DFT results

[PBEsol] Nb3CrC2N2 in P3m1, no spin: density of states within about 0.4 eV of the Fermi level = 0.547 states/eV per atom, energy relative to the ferromagnetic start = -28.89 meV per Cr atom
[r2SCAN] PuCo3 in R-3m, +1.5% biaxial strain in the (0001) plane: density of states within about 0.4 eV of the Fermi level = 1.659 states/eV per atom, spin polarisation near the Fermi level = -5.64 %, largest spin moment on one atom = 4.434 μB
[GFN1-xTB (tight binding)] Si in Cmcm (remark: doubtful): density of states within about 0.4 eV of the Fermi level = 0.659 states/eV per atom, energy relative to the Pm-3m structure = -2.92 meV/atom
[TPSS] Pd2AuSn in No. 47, same cell size and shape as Pd2CuSn: density of states within about 0.4 eV of the Fermi level = 0.465 states/eV per atom
[OFR2] ZrB12 in Fm-3m, -1.2% biaxial strain in the (111) plane: density of states within about 0.4 eV of the Fermi level = 0.100 states/eV per atom, energy relative to the unstrained cell = 4.713 meV/atom, mean in-plane stress, positive in tension = -7.835 GPa
[r2SCAN+D3(BJ)] ordered TaSe0.75S1.25 in No. 8, Cm chemical order, 50% hetero-pairs: density of states within about 0.4 eV of the Fermi level = 0.441 states/eV per atom, energy relative to the Cm order with 58% unlike pairs = 0.995 meV/atom
[LDA] SnW3Se5Te3 in No. 156: density of states within about 0.4 eV of the Fermi level = 0.443 states/eV per atom
[r2SCAN] ordered Ta1.5Nb0.5Ru in No. 1 (remark: doubtful: the cells may differ in a second way, such as a distortion that only some of them made, so their differences needn't come from the stated change): density of states within about 0.4 eV of the Fermi level = 0.697 states/eV per atom, energy relative to the Amm2 order = -1.801 meV/atom
[r2SCAN] TiNbAlC in No. 164, P-3m1 chemical order, 17% hetero-pairs: density of states within about 0.4 eV of the Fermi level = 0.345 states/eV per atom, energy relative to the P-3m1 order with 0% unlike pairs = -8.780 meV/atom
[LAK] W3VMn8 in P3m1: density of states within about 0.4 eV of the Fermi level = 1.253 states/eV per atom
[r2SCAN] ZrCrRh2 in No. 47: density of states within about 0.4 eV of the Fermi level = 0.725 states/eV per atom, largest spin moment on one atom = 3.468 μB
[r2SCAN+SOC] Re2Pt2Se5Te3 in No. 156: density of states within about 0.4 eV of the Fermi level = 0.412 states/eV per atom, largest orbital moment on one atom, in size = 0.036 μB
[rSCAN] CrNi2 in No. 69: density of states within about 0.4 eV of the Fermi level = 0.897 states/eV per atom, spin polarisation near the Fermi level = -14.65 %, largest spin moment on one atom = 2.722 μB
[LDA] CuSn2O3 in No. 99, +1.5% uniaxial strain parallel to [110]: density of states within about 0.4 eV of the Fermi level = 0.341 states/eV per atom
[r2SCAN] Ag12In3Bi in No. 229, -2.4% uniaxial strain parallel to [001] (remark: doubtful: the k-mesh, or the interpolation on it, may be too coarse): density of states within about 0.4 eV of the Fermi level = 0.297 states/eV per atom
[PBEsol] Zn9Se8 in Fm-3m: density of states within about 0.4 eV of the Fermi level = 0.196 states/eV per atom
[HSE12s] LuTi3N4 in P63/mmc: density of states within about 0.4 eV of the Fermi level = 0.292 states/eV per atom, shear modulus (Hill average) = 195.3 GPa, Young's modulus (Hill average) = 476.4 GPa, elastic constant C11 = 534.9 GPa, elastic constant C12 = 147.5 GPa, elastic constant C13 = 157.4 GPa
[HSE06] AlGa3Sn4S4 in No. 6, at a pressure of 4.5 GPa (remark: doubtful: the cells may differ in a second way, such as a distortion that only some of them made, so their differences needn't come from the stated change): density of states within about 0.4 eV of the Fermi level = 0.213 states/eV per atom
[HISS] Mn2Au5Si in Pbam: density of states within about 0.4 eV of the Fermi level = 0.251 states/eV per atom, spin polarisation near the Fermi level = -17.75 %, largest spin moment on one atom = 4.629 μB
[HSE06] Ba5ZnCd5 in No. 38: density of states within about 0.4 eV of the Fermi level = 0.792 states/eV per atom
[vdW-DF-cx] ordered Hf0.5Ti0.5Cr2 in No. 51: density of states within about 0.4 eV of the Fermi level = 0.733 states/eV per atom
[r2SCAN] Ba7Y3C2 in No. 65, same cell size and shape as Ba7Y3O2: density of states within about 0.4 eV of the Fermi level = 1.602 states/eV per atom
[N12] HfZrSe2Te2 in No. 164, +0.5% equibiaxial strain in (0001): density of states within about 0.4 eV of the Fermi level = 0.251 states/eV per atom
[PBEsol] NiPt3Si8 in No. 221, -1.2% equibiaxial strain in (110): density of states within about 0.4 eV of the Fermi level = 0.325 states/eV per atom, mean in-plane stress, positive in tension = -1.164 GPa